Calculated properties

LDA predicts that rhombohedral GeMoO6SiSn (space group R3, no. 146) has a near-Fermi-level density of states (DOS, window half-width ≈ 0.4 eV) of 0.347 states/eV per atom, a spin polarization P close to the Fermi level of 84.58 % and a maximum atom-resolved spin moment of 1.512 Bohr magnetons.
LDA predicts that Al3NP2 (space group P3m1) (-3% biaxial strain in the (0001) plane, other dimensions held) has a calculated energy gap of 0.00 eV.
LDA (VWN) predicts that Pb3Sn3S4Se2 (space group P3m1) (+2% uniaxial strain along [0001], other dimensions held) has a calculated smallest valence-to-conduction band gap at the same k-point of 0.339 eV.
PBEsol predicts that tetragonal magnesium hafnium nitride (MgHfN2) (space group I-42d, no. 122) has a volume per atom of 13.9 A^3/atom.
PET-MAD-S 1.6 (machine-learned potential) gives orthorhombic As5Ga4In2P (space group Pmm2, no. 25) a volume per atom of 24.1 A^3/atom.
r2SCAN gives tetragonal TiPd2Cd intermetallic (space group P4/mmm, no. 123) a (ρλ)_ab of 10.62 10⁻¹⁶ Ω m² and a c-axis resistivity–mean free path product of 9.221 10⁻¹⁶ Ω m².
MACE-MPA-0 (machine-learned potential) predicts that cubic Sc3Zr intermetallic (space group Pm-3m, no. 221) (remark: without LO-TO splitting) has a maximum zone-center phonon frequency (no LO-TO splitting) of 194 cm⁻¹.
GLLB-SC gives monoclinic AsRuS (space group P21/c, no. 14) (constrained to the RuAsSe lattice) a calculated smallest valence-to-conduction band gap at the same k-point of 1.550 eV.
G0W0+BSE predicts that CsKH2S2 (space group Pm) (+2% biaxial strain in the (100) plane, other dimensions held) has a binding energy Eb of the lowest-energy direct exciton of 0.813 eV, a first bright exciton energy EX of 4.891 eV and a RI at 589 nm (incl. excitons) of 1.726.
HSE06 predicts that rhombohedral zirconium niobium molybdenum phosphide (ZrNbMoP3) (space group R3, no. 146) has a calculated energy gap of 0.00 eV.
DD-PBE0 predicts that monoclinic cesium lithium tin sulfide (CsLiSnS2) (space group C2/m, no. 12) has a calculated energy gap of 2.50 eV.
PBEsol gives orthorhombic La4O4STe (space group Cmmm, no. 65) (+0.8% biaxial strain parallel to (100)) a calculated energy gap of 2.29 eV.